When tetragonal rubidium tetraphenylborate (I-42m, #121) is calculated with r2SCAN and r2SCAN+rVV10, the highest LO frequency of the IR-active modes is 3168 1/cm. When monoclinic Ba2Hf3O8 (C2/m, #12) is calculated with DFT (r2SCAN), the vib. free energy (50 K) is 57 meV atom⁻¹, the vib. free energy (100 K) is 55 meV atom⁻¹, the vib. free energy (200 K) is 43 meV atom⁻¹, the vib. free energy (298 K) is 22 meV atom⁻¹, the vib. free energy (600 K) is -78 meV atom⁻¹ and the vib. free energy (1000 K) is -267 meV atom⁻¹.